According to r2SCAN, Ca2Zn7 intermetallic (R-3m, No. 166) has a shear modulus μ of 43 GPa and a Young's modulus E of 106 GPa. At the r2SCAN level, zinc hafnium niobium oxide (Zn16Hf7NbO32) (C2/m, No. 12) shows a shear modulus μ of 48 GPa and a Young's modulus E of 124 GPa. At the r²SCAN+rVV10 level, calcium aluminum oxide (Ca3Al2O6) (R3, No. 146) shows a shear modulus μ of 48 GPa and a Young's modulus E of 123 GPa. As measured, Ca3Al2O6 (Pa-3) has a Young's modulus of 145 GPa. At the r2SCAN level, erbium titanium germanide (ErTiGe) (P4/nmm, No. 129) shows a shear modulus μ of 62 GPa and a Young's modulus E of 154 GPa.